We ran LDA on monoclinic HfO₂, space group P21/c, with Ce substituted on 6.25% of the cation sublattice (epitaxially strained to the (111) plane of the polar phase at +3% biaxial strain, in its own lowest-energy orientation, single Hf₃₀Ce₂O₆₄ SQS) (remark: not checked against measurements) and found that its energy relative to the polar o-phase (Pca2_1) film is -46.0 meV per formula unit. We ran rev-vdW-DF2 on the Rh(111) slab with adsorbed Al(acac)(CH₃)₂ (acac: acetylacetonate) (remark: a bond is so stretched that an adsorbate may be little more than its pieces; some starts fell apart, so it may be short-lived) and found that its ΔE_ZPE,ads is -0.05 eV, its q_ads (Bader) is 0.03 e, its change in work function due to adsorption of one adsorbate per 1.57 nm² is -0.74 eV and its highest harmonic vibrational frequency of the adsorbate is 3036 cm⁻¹. When polar orthorhombic (Pca21) HfO2 with Al on 12.5% of the cation sites and compensating vacancies on 3.12% of the O sites, with the dopants filling adjacent cation planes in turn, normal to the polar phase's c axis (stress-free, Hf28Al4O62 cell, uniform polarization reversal with oxygen crossing the cation planes, through Pbcm) is calculated with PBEsol (remark: the same calculation in r2SCAN+rVV10 missed its lab check; real films switch at far lower fields), the E_c (intrinsic, max. path slope, forward) is 13.3 MV/cm and the intrinsic coercive field from max. dE/dP along the path, backward switching is 13.3 MV/cm. When a single Mo adatom on Cu(110) under 3% of biaxial compression is calculated with transition-state theory on PBEsol with r2SCAN+rVV10's prefactor (remark: not checked against measurements; the adatom is metastable, as it's lower once it enters or rearranges the surface; the adatom is partly embedded, or the surface buckles under it; the prefactor is assumed, and may be tenfold off; only a scale, as the barrier is under 3 kT), the exchange rate per path with a surface atom at 25 °C is 1.7e+12 s⁻¹, the exchange rate per path with a surface atom at 100 °C is 2.3e+12 s⁻¹, the exchange rate per path with a surface atom at 250 °C is 3.3e+12 s⁻¹ and the exchange rate per path with a surface atom at 400 °C is 4e+12 s⁻¹. We ran a collision-limit estimate on ωB97M-V//PBE0-D3(BJ) on the gas-phase reaction FeCpEt(CO)2 → FeCpEt(CO) + CO (remark: not checked against measurements; a ground state's spin is unsure) and found that its log₁₀ of the upper-bound high-pressure-limit rate coefficient in s⁻¹ at 200 °C is 5.5, its log₁₀ of the upper-bound high-pressure-limit rate coefficient in s⁻¹ at 300 °C is 7.6 and its log₁₀ of the upper-bound high-pressure-limit rate coefficient in s⁻¹ at 400 °C is 9.1. When W on Si's site in 4H-SiC (P63mc) (4H polytype, charge +1, spin 1/2, on the quasi-cubic site of Si, about Cs symmetry, nucleus: W with 4 C at 1.98 to 2.01 Å, part of the defect and with the most spin) is calculated with DD-PBE0 on HSE06 geometries (remark: transition-metal guests' couplings missed their lab check; the orbital term is left out, and may be large; the isotropic part lacks core polarization), the anisotropic ¹⁸³W hyperfine coupling constant b (A∥ = a + 2b) is 24.7 MHz. We ran r2SCAN+rVV10 on a lone rhodium (Rh) atom on free-standing pristine monolayer h-BN, lattice stretched 4% in both in-plane directions (where the adatom comes to rest) and found that its atoms-in-molecules (AIM) charge on Rh is 0.14 e, its Hirshfeld magnetic moment of Rh is 0.93 Bohr magnetons, its N↑ − N↓ is 1 Bohr magnetons, its shortest rhodium–nitrogen distance is 2.10 Å and its shortest rhodium–boron distance is 2.23 Å. We ran B2GP-PLYP-D3(BJ)//ωB97X-D3(BJ) on the gas-phase dissociative ionization e⁻ + GaH3(SMe2) → GaH3⁺ (as loosely held pieces) + Me2S + 2 e⁻ (remark: not checked against measurements) and found that its thermodynamic threshold energy at 0 K is 10.90 eV. When one Fe atom on free-standing monolayer 1T-HfSe2 with one Se vacancy in the upper face is calculated with rev-vdW-DF2 on r2SCAN+rVV10 geometries (remark: not checked against measurements; assumes that the spin changes freely), the through-layer migration barrier for an atom landing on the upper face, relative to its landing site is 0.59 eV and the E_a for penetration of the sheet from below, from the landing site is 1.17 eV. We ran PBE0-D3(BJ) on the gas-phase reaction SiF3(OiPr) → SiHF3 + Me2CO (remark: not checked against measurements) and found that its ΔrH(298 K) is 165.2 kJ mol⁻¹ and its ΔS_rxn at 298 K and 1 bar is 167 J/(mol K). When the antiphase boundary on (0 0 1) with displacement vector 1/2[1 -1 0] in L12 Al3Sc is calculated with PBEsol (remark: not checked against measurements), the antiphase boundary (APB) energy is 0.340 J m-2. We ran HISS on Au substituting for Si in β-Si₃N₄ (net spin moment: 0 μB for charge -1, 1 μB for charge -2, metastable defect configuration for charge -1) (remark: a lower electronic state was found; such barriers missed their lab check, and real ones can be far lower) and found that its hole capture barrier from Marcus theory (initial charge state -2) is 1.03 eV. We ran LAK + Boltzmann transport with a constant relaxation time on Mg₂Ir₅SiB₂ (P4/mbm) (at the r2SCAN equilibrium geometry) (remark: the same calculation in r2SCAN missed its lab check on Hall coefficients for a constant mean free path; the mean Hall coefficient's sign depends on the scattering that is assumed; so anisotropic that a polycrystal's value can lie far from the mean) and found that its ordinary low-field Hall coefficient R_H for B ∥ a at 295 K (negative for electrons) is 3.18 ×10⁻¹⁰ m³/C, its low-field ordinary R_H (295 K, H ∥ c) is 3.67 ×10⁻¹⁰ m³/C and its ordinary R_H at 295 K (low-field limit, directional average, negative if electron-like) is 3.34 ×10⁻¹⁰ m³/C. When oxygen interstitial defect in a-In-Ga-O, In/Ga = 1/2 (at a site where it rests at charge 0 as a peroxide ion, with O bonded to Ga at 1.90 Å, Ga at 1.97 Å, and O bonded to In at 2.15 Å, In at 2.26 Å) is calculated with HSE06 (relaxed in HSE06) (remark: a learned potential made the glass; not checked against measurements, and a related check on crystals missed; one site in one model), the E_CBM - E(-/0) is 0.97 eV, the E_CBM - E(2-/-) is 1.61 eV, the E(2-/0) - E_VBM is 1.72 eV, the E(-/0) - E_VBM is 2.04 eV and the E(2-/-) - E_VBM is 1.39 eV. We ran r2SCAN on an Ge atom inserted into amorphous Ru₅₀Ta₅₀ (relaxed from the largest voids, site-averaged) (remark: not checked against measurements; a learned potential made the glass) and found that its E_sol vs. bulk Ge is -0.38 eV and its E_sol at the saddle point of the easiest hop, referenced to bulk Ge is 0.94 eV. We ran r2SCAN+rVV10 on the (011) surface of monoclinic (P21/c) HfO2 (with water at a chemical potential of -1.5 eV from a free molecule's energy at 0 K, lowest termination found) (remark: this method missed its lab check) and found that its surface energy is 1.57 J/m². When S-decorated O vacancy near the interface of amorphous SiO₂ on amorphous InGaZnO₄ (interface model 2) (5.7 angstroms inside the SiO₂ (amorphous) from interface 1) is calculated with r2SCAN (remark: one site in one model; not checked against measurements), the passivation reaction energy (negative if exothermic) exchanging atoms with orthorhombic S8 (Fermi level at mid-gap of amorphous InGaZnO4) is -0.78 eV and the reaction energy of defect + H₂S → passivated defect + H₂ (negative if exothermic), Fermi level at mid-gap of amorphous InGaZnO₄ is -0.49 eV. We ran r2SCAN on IrAl (CsCl prototype), Σ5 (310)[001] symmetric tilt GB, Si on Ir site (Ir-site substitution at the site of greatest compression, GB area per solute 0.85 nm²) (remark: not checked against measurements) and found that its bulk-to-segregation-site energy difference for the solute, substitutional in bulk IrAl as reference (negative = exothermic segregation) is -0.59 eV. We ran harmonic transition-state theory on optB88-vdW//rev-vdW-DF2 on Mo(CO)₂* → Mo(CO)* + CO* on Mo(110) precovered with 10.7 N atoms/nm² (lateral cell area: 1.12 nm²) (remark: the same calculation in rev-vdW-DF2 missed its lab check on clean surfaces' barriers; the surface itself rearranges; the layer has a lower arrangement that the search missed; the barrier may be too high, as the path starts above the reactants' lowest state; the layer rearranges into a higher form than its reference, and a lower one may exist) and found that its base-10 logarithm of the forward reaction rate constant in s⁻¹ at 200 °C is -3.2, its base-10 logarithm of the forward reaction rate constant in s⁻¹ at 300 °C is -0.4, its base-10 logarithm of the forward reaction rate constant in s⁻¹ at 400 °C is 1.5 and its log₁₀(k_−1/s⁻¹), reverse step, per site with θ = 1 for each reacting adsorbate, T = 300 °C is -5.1. When the gas-phase formation of BCl₂I and HCl from BCl₃ and HI by protonolysis is calculated with ωB97M-V//ωB97X-D3(BJ), the Eckart tunnelling factor κ at 100 °C for the highest TS is 1.8, the Eckart tunnelling factor κ at 200 °C for the highest TS is 1.4, the Eckart tunnelling factor κ at 300 °C for the highest TS is 1.3 and the Eckart tunnelling factor κ at 400 °C for the highest TS is 1.2. When hydrogen interstitial defect in a-Ga-Zn-O, Ga/Zn = 5/1 (174-atom model no. 1) is calculated with HSE06 (relaxed in HSE06) (remark: a learned potential made the glass; the activation energy is too high, to judge by measurements), the activation energy for long-range migration out of the deepest trap site, charge +1 is 1.41 eV. We ran PBEsol on Th at the fcc Ir Σ9 (221)[11̄0] symmetric tilt GB (1 solute atom per 0.89 nm²) (remark: only its sign in r2SCAN was checked against measurements) and found that its free-surface minus interface segregation energy per solute atom (Rice-Wang, negative = embrittling), with the most stable site on either fracture surface is -2.52 eV. When a ligand-transfer intermediate in the gas-phase reaction ZnCl₂ + BH₃ → ZnHCl + BH₂Cl (singlet, with both the reactant and the product bonds) is calculated with ωB97X-D3(BJ), the B–Cl distance (bond formed in the reaction) is 2.01 Å and the Mayer bond order for the boron–chlorine bond established in the course of the reaction is 0.62. We ran BEEF-vdW on rev-vdW-DF2 geometries on an ordered monolayer of the phosphonic acid C11H23O3P (R-PO(OH)2 → RPO3H* + ½ H2, R = undec-10-enyl) on clean Co(0001) single-crystal surface (3.17 molecules/nm², 1 per cell) (remark: not checked against measurements; uncertain by about 0.2 μB) and found that its ΔM_spin of the FM slab upon adsorption is 0.1 μB per molecule.